{"compound": "unsupported slab model of β-Ga2O3(-201) built from 4 cation layers of the C2/m crystal", "system": "indexing cell: 12.2 × 3.0 × 5.8 Å, adsorbates: none", "method": "r²SCAN+rVV10", "remark": "not checked against measurements; the film left that phase as it relaxed, and what it became depends on the search", "mean cation Bader charge in cation layer 1 (counted from the surface, mean of both faces) [e]": 1.93, "mean cation Bader charge in cation layer 2 (counted from the surface, mean of both faces) [e]": 1.93}
{"compound": "gas-phase dissociative ionization e⁻ + Ru(CO)3(py) → Ru(CO)3 + pyridine⁺ + 2 e⁻", "system": "py: pyridine", "method": "B2GP-PLYP-D3(BJ)//ωB97X-D3(BJ)", "remark": "not checked against measurements", "thermochemical threshold energy at 0 K [eV]": 10.95}
{"compound": "oxygen vacancy in TiN(111)/a-HfO2/TiN(111) stack with 5.2 extra O atoms per nm²", "system": "N = 8.6×10¹³ cm⁻², 1.3 Å from the electrode's outermost plane at interface 1, site with 1 Hf and 3 Ti bonds", "method": "DFT-PBEsol", "remark": "one site in one model; the defect moves or rebonds away from this site; not checked against measurements", "formation energy at the electrode's Fermi level (against O2 molecules) [eV]": 5.62, "scavenging energy to move this site's O into the electrode (negative if favourable) (between the electrode's inner atoms) [eV]": 6.73, "scavenging energy to move this site's O into the electrode (negative if favourable) (in a vacancy of N that the electrode already has) [eV]": 1.10, "energy to move this site's O to the nearer interface (negative if favourable) [eV]": 0.35}
{"compound": "gas-phase reaction HfCl4 + H2O → HfCl3(OH) + HCl", "method": "CCSD(T)//PBE0-D3(BJ)", "remark": "not checked against measurements; the barrier from the reactants' complex may be much higher", "activation enthalpy at 298 K (one step, from separated reactants) [kJ/mol]": 14.3}
{"compound": "amorphous In-Ga-Zn oxide (In:Ga:Zn = 1:3:2)", "system": "O atom (neighbours Ga at 1.81 Å (which has 4 O), In at 2.11 Å (5 O), In at 2.34 Å (5 O); 2.06 Å from the defect) at an O vacancy (charge +2; the missing O was bonded to 1 In, 1 Ga and 1 Zn; nearest metals Zn at 1.7 Å, Ga at 2.0 Å, In at 2.3 Å, Ga at 2.6 Å and Ga at 2.8 Å), 1 eV broadening, energy scale calibrated to ZnO's measured peak", "method": "r²SCAN with half a core hole", "remark": "not checked against measurements; a learned potential made the glass", "peak cross-section of the O K-edge absorption (1st of 3 peaks) [Mb]": 1.08, "peak cross-section of the O K-edge absorption (2nd of 3 peaks) [Mb]": 1.05, "peak cross-section of the O K-edge absorption (3rd of 3 peaks) [Mb]": 0.48}
{"compound": "costibite (CoSbS)", "system": "r²SCAN geometry, a < b < c setting", "method": "r²SCAN + Boltzmann transport with a constant mean free path", "remark": "not checked against measurements; its Fermi surface is small, so slight doping could change this greatly; it has a gap, or nearly one, in some functional, so may be no metal", "transverse orbital magnetoresistance Δρ/ρ (averaged over three axes, with field times mean free path at 100 T nm) [%]": 3.4, "transverse orbital magnetoresistance Δρ/ρ (averaged over three axes, with field times mean free path at 1000 T nm) [%]": 200, "longitudinal orbital magnetoresistance Δρ/ρ (averaged over three axes, with field times mean free path at 100 T nm) [%]": 0.23, "longitudinal orbital magnetoresistance Δρ/ρ (averaged over three axes, with field times mean free path at 1000 T nm) [%]": 3.9}
{"compound": "wurtzite AlN containing 33.3 at.% lanthanum relative to total cations", "system": "(0001)-oriented film at -1% biaxial strain, single Al32La16N48 special quasirandom structure", "method": "DFT (LDA)", "remark": "not checked against measurements", "static permittivity perpendicular to c (at fixed strain)": 16.71, "static permittivity along c (at fixed strain)": 18.26}
{"compound": "N + Mo system (two neutral atoms in free space)", "system": "molybdenum projectile, nitrogen target at rest, energies in the laboratory system, classical scattering by the repulsive branch of the lowest state identified", "method": "scalar-relativistic r²SCAN", "remark": "not checked against measurements", "nuclear stopping cross section (at 785 eV) [eV Å²]": 425, "nuclear stopping cross section (at 2355 eV) [eV Å²]": 795, "nuclear stopping cross section (at 7850 eV) [eV Å²]": 1290, "nuclear stopping cross section (at 23550 eV) [eV Å²]": 1720}
{"compound": "free-standing (001) slab of polar orthorhombic (Pca21) HfO2 with 12 cation layers", "system": "polar axis: c, adsorbates: none, face labels: as-cut polarization", "method": "r²SCAN on r²SCAN+rVV10 geometries", "remark": "not checked against measurements; the film left that phase as it relaxed, and what it became depends on the search; the phase may yet survive in DFT; a lower form may have been missed", "excess energy per surface area (mean of both faces, relative to the crystal) [J/m²]": 1.737, "energy relative to the bulk monoclinic (P21/c) phase [meV per cation]": 298.4, "vacuum level at the polarization's positive face minus that at its negative face [eV]": 0.02}
{"compound": "free-standing (011) slab of polar orthorhombic (Pca21) Hf0.5Zr0.5O2 with 6 cation layers", "system": "3 H2O adsorbed per side and 1 H⁺ moved to the negative side from the positive side for every 37 Å², alternately stacked Hf and Zr planes, polar direction parallel to c", "method": "r²SCAN+rVV10", "remark": "not checked against measurements", "surface energy (mean of both faces, relative to the crystal and free H2O at 0 K) [J/m2]": -0.1, "energy relative to the bulk monoclinic (P21/c) phase and free H2O at 0 K [meV per cation]": 0.5, "energy of the crystal that it was cut from relative to the bulk monoclinic (P21/c) phase [meV per cation]": 38.7, "energy change from the bare film (per cell, taking up H2O, negative if favorable) [eV]": -10.339}
{"compound": "gas-phase dissociative ionization e⁻ + SiMe2(OMe) → SiMe(OMe) + CH3⁺ + 2 e⁻", "method": "PBE0-D3(BJ)//ωB97X-D3(BJ)", "remark": "not checked against measurements", "thermochemical threshold energy at 0 K [eV]": 12.32}
{"compound": "bare Si(100) p(2×2) surface with tilted dimers", "system": "Si atom (in SiH3; bonded to 3 H, and to Si of the surface) of reacted SiH3(NEt2) (split into SiH3 (on Si) and C4H10N (on Si)), surface coverage 0.85 nm⁻²", "method": "HSE06 ΔSCF on r²SCAN+rVV10 geometries", "remark": "not checked against measurements; other products may be lower", "core-level Si 2p3/2 binding-energy shift (relative to Si bonded to 3 H and N in gaseous SiH3(NEt2)) [eV]": -1.60}
{"compound": "BPSG (Si28B6P4O75 model, Si:B:P = 14:3:2)", "system": "reaction Si-O + NH3 → Si-NH2 + H-O of one molecule with one Si-O bond, at one 1.66 Å bond picked for a low transition state, with the attacked Si bonded to 4 O, and the leaving O to 1 P and 1 Si at an angle of 123° to the bond, in the product", "method": "r²SCAN+rVV10", "remark": "the glass is a bond-switching model; other bonds change too", "Bader charge of the attacked Si [e]": 3.22, "Bader charge of the leaving O [e]": -1.45, "Bader charge of the molecule's N [e]": -1.67, "Bader charge of the transferred H [e]": 0.68}
{"compound": "Sn2NaAs2", "space_group": "R-3m, no. 166", "system": "structure optimized with r2SCAN", "method": "DFT-PBEsol", "remark": "without dispersion, so weakly bound layers or chains may lie too far apart", "mean Fermi velocity [×10⁵ m/s]": 5.20}
{"compound": "amorphous InGaZnO4 quenched at 3 K/ps", "system": "O atom (bonded to 1 In, 1 Ga and 1 Zn; 3.16 Å from the defect) at an O vacancy (charge 0; the missing O was bonded to 3 In and 1 Zn; nearest metals In at 1.4 Å, In at 2.0 Å, In at 2.7 Å, Zn at 2.7 Å and Ga at 3.1 Å)", "method": "LAK on r²SCAN geometries", "remark": "such values missed their lab check; a learned potential made the glass; it may ionize in a larger cell", "quadrupole coupling C_Q of ¹⁷O [MHz]": 4.25}
{"compound": "amorphous ternary oxide containing indium and gallium in a mole ratio of 1 to 1", "system": "O atom (bonded to 2 In and 1 Ga at 1.82 to 2.14 Å), defect-free, melt-quenched sample 2", "method": "LAK on r²SCAN geometries", "remark": "such values missed their lab check; a learned potential made the glass", "quadrupole coupling C_Q of ¹⁷O [MHz]": 5.40}
{"compound": "amorphous SiO2 surface with an OH density of 4.1 nm⁻²", "system": "bis(2,4-dimethylpentadienyl)ruthenium adsorbed on a full inhibitor layer of acetic acid (bound by AcOH + OH* → C2H3O2* + H2O; 3.4 per nm²), less one molecule per cell,, supercell area of 1.45 nm²", "method": "r²SCAN+rVV10", "remark": "one patch of a glass that a learned potential made; the slab has a lower form", "shortest distance from the molecule's H to the surface's O [Å]": 2.33, "height of the precursor's Ru above the undisturbed layer's top heavy atom [Å]": 1.1, "net Bader charge of the adsorbed molecule [e]": 0.02}
{"compound": "α-GaN", "system": "fluorine incorporated on the nitrogen sublattice, total spin moment of 0 μB in the +2 charge state and 1 μB in the +1 charge state", "method": "DD-r²SCAN", "remark": "one charge is never the lowest (negative U)", "transition level above valence band (+2/+1) [eV]": 3.11, "transition level below conduction band (+2/+1) [eV]": 0.58}
{"compound": "the gas-phase ion-pair formation e⁻ + MoH2F4 → MoH2F3⁺ (rearranged) + F⁻ + e⁻", "method": "PBE0-D3(BJ)//ωB97X-D3(BJ)", "remark": "not checked against measurements", "thermochemical threshold energy at 0 K [eV]": 9.09}
{"compound": "clean Si0.25Ge0.75(001)-2×1", "system": "band of the Ge-H stretch of GeH3 bonded to Si (one mode per cell) at the reacting site after the step GeH4(g) → GeH3* + H* (at the two atoms of one dimer (bare Si and bare Si)), 2.5 nm² cell", "method": "rev-vdW-DF2", "remark": "not checked against measurements; the product may have lower forms", "infrared intensity (per cell, field normal to the surface) [km/mol]": 29}
{"compound": "GaAs (space group F-43m) doped with Si to 1.4×10²¹ cm⁻³ (6.25% substitution of As)", "system": "periodically repeated neutral dopants, lattice constants fixed at the undoped r2SCAN values, no SOC", "method": "LAK on r²SCAN geometries", "remark": "not checked against measurements", "dopant scattering potential for holes (rms matrix element times cell volume, between states 0.78 Å⁻¹ apart and 0.29 eV from the band edge) [eV Å³]": 86}
{"compound": "polar orthorhombic (Pca21) Hf0.5Zr0.5O2 with In on 12.5% of the cation sites and compensating vacancies on 3.12% of the O sites", "system": "stress-free, one quasi-random Hf14Zr14In4O62 cell", "method": "DFT (LDA)", "remark": "the polar phase is strongly distorted", "mean static permittivity (at fixed strain)": 28.9, "static permittivity along the long axis a (at fixed strain)": 21.8, "static permittivity along b (at fixed strain)": 28.7, "static permittivity along the polar axis c (at fixed strain)": 36.2}
{"compound": "the gas-phase dissociation InMe2(NMe3) → InMe(NMe3) + CH3", "method": "B2GP-PLYP-D3(BJ)//ωB97X-D3(BJ)", "remark": "not checked against measurements", "bond dissociation energy at 0 K [eV]": 1.19}
{"compound": "t-PbTiO3(001) (space group P4mm) between Rh-terminated RhAl(001) electrodes in short circuit", "system": "17-cation-layer film, TiO2 termination, CsCl-structured RhAl strained to the film lattice, abrupt monodomain model, polarization pointing from the first layer to the last", "method": "r²SCAN+rVV10", "remark": "not checked against measurements; the electrode is strained by up to 7.8%", "mean cation Bader charge in cation plane 1 [e]": 2.22, "mean cation Bader charge in cation plane 2 [e]": 1.44, "mean cation Bader charge in cation plane 3 [e]": 2.30, "mean cation Bader charge in cation plane 4 [e]": 1.43, "mean cation Bader charge in cation plane 5 [e]": 2.30, "mean cation Bader charge in cation plane 6 [e]": 1.43}
{"compound": "CaTiO3 (perovskite, 8 f.u. cell, 3 Y in place of Ca, 3 Al in place of Ti)", "system": "one SQS realization, zero-stress geometry, s.g. P1, a ≤ b ≤ c in pseudocubic notation", "method": "DFT (LDA)", "remark": "the same calculation in PBEsol on the r2SCAN+rVV10 structure missed its lab check", "optical permittivity along a": 5.31, "optical permittivity along b": 5.38, "optical permittivity along c": 5.26}
{"compound": "cyclo-[C(CH2CH3)(SiCl)CHCHCHCH] on Si-terminated NiSi2(111)", "method": "RPBE//rev-vdW-DF2", "remark": "the same calculation in rev-vdW-DF2 missed its lab check", "formation energy (against CH4(g), SiH4(g), HCl(g) and H2(g)) [eV]": 7.63}
{"compound": "the aqueous cleavage of the Si-N bond of Si(OH)3-NH2 (a cluster model of silicon nitride) by water (helped by H3PO4)", "system": "3 further explicit waters, etchant at 1 mol/L, associative path", "method": "ωB97M-V/C-PCM//B3LYP-D4", "remark": "this method missed its lab check; in ωB97M-V/SMD it lies below a neighboring minimum, so is no barrier from that side", "Gibbs energy of the second transition state relative to the separated reactants (H transfer, 25 °C) [kJ/mol]": -0.5}
{"compound": "water interstitial (H2O or 2 OH) in amorphous In-Ga-Zn oxide of atomic ratio In:Ga:Zn = 1:3:6", "system": "at a site beside a void where it rests at charge 0 as two hydroxyls, with O bonded to Ga at 1.94 Å, Zn at 1.97 Å, Zn at 2.25 Å, and O bonded to Zn at 1.95 Å, Zn at 1.97 Å", "method": "DD-PBE0", "remark": "a learned potential made the glass; not checked against measurements, and a related check on crystals missed; one site in one model", "energy as two hydroxyls less that as the whole molecule [eV]": 0.00}
{"compound": "β-Si3N4(0001) surface with 6.0 NH2/nm² and 6.0 NH/nm²", "system": "reaction Hf-N-H* + TaCl5 → Hf-N-TaCl4* + HCl (next cycle's ligand exchange; following N-H* + HfCl4 → N-HfCl3* + HCl and then N-HfCl3* + NH3 → N-HfCl2(NH2)* + HCl and then N-HfCl2(NH2)* + NH3 → N-HfCl(NH2)2* + HCl and then N-HfCl(NH2)2* + NH3 → N-Hf(NH2)3* + HCl; the grafted Hf is bonded to one N and two NH2 of the surface), surface supercell of 1.50 nm²", "method": "rev-vdW-DF2//r²SCAN+rVV10", "remark": "not checked against measurements", "reaction energy (from the separated reactants to the separated products) [eV]": -0.75, "reaction energy (from the separated reactants to the separated products, at the best site found) [eV]": -1.20, "reaction energy (from the separated reactants to the adsorbed products, before desorption) [eV]": -2.37, "desorption energy of the gaseous product [eV]": 1.62}
{"compound": "germanium (100)-(2×1) surface passivated with one OH and one H per dimer, OH groups in a line on one side of the dimer row", "system": "reaction O-H* + ZrCl4 → O-ZrCl3* + HCl (first ligand exchange), surface supercell of 1.28 nm²", "method": "r²SCAN+rVV10", "remark": "this method missed its lab check on barriers", "activation barrier (from the adsorbed state) [eV]": 0.86, "transition-state energy (relative to the separated reactants) [eV]": -0.77, "reverse barrier (from the adsorbed products) [eV]": 0.08, "overall barrier (largest rise from any state to a later one, desorption included) [eV]": 0.94}
{"compound": "SnZnCa", "space_group": "P63/mmc, no. 194", "system": "structure optimized with r2SCAN", "method": "LAK + Boltzmann transport with a constant mean free path", "remark": "the same calculation in r2SCAN missed its lab check; the mean Hall coefficient's sign depends on the scattering that is assumed; so anisotropic that a polycrystal's value can lie far from the mean", "ordinary weak-field Hall coefficient at 295 K (negative if electron-like) (field along a) [×10⁻¹⁰ m³/C]": -73.2, "ordinary weak-field Hall coefficient at 295 K (negative if electron-like) (field along c) [×10⁻¹⁰ m³/C]": -15.3, "ordinary weak-field Hall coefficient at 295 K (negative if electron-like) (averaged over directions) [×10⁻¹⁰ m³/C]": -53.9}
{"compound": "4H-SiC:Sb (P63mc, 1.56% of C sites, [Sb] = 7.6×10²⁰ cm⁻³)", "system": "neutral impurity under periodic boundary conditions, hexagonal-layer site surrounded by 4 Si, site-symmetry group 3m, cell held at the undoped r2SCAN lattice, without spin-orbit coupling", "method": "HSE06 on r²SCAN geometries", "remark": "this method missed its lab check; another form is close in energy, and other methods may prefer it", "optical effective mass (undoped host with as many electrons in rigid bands) [m_e]": 0.412, "unscreened plasma energy (undoped host with as many electrons in rigid bands) [eV]": 1.59}